Task: estimate the r2SCAN meta-GGA result for Ce3ON2 (Immm).
Answer: electrons per atom (filled shells, N 2p) 3.9 and band centre from the Fermi level (filled shells, N 2p) -3.11 eV

Q: What does r²SCAN+rVV10 shifted to the HSE06 gap give for CsAsCl6 (C2/c)?
A: The refractive index at long wavelengths is 1.88, the electronic permittivity is 3.54, the refractive index at 589 nm is 1.97, the birefringence at long wavelengths is 0.015, the birefringence at 589 nm is 0.028 and the onset of direct absorption at 1 per μm is 2.78 eV.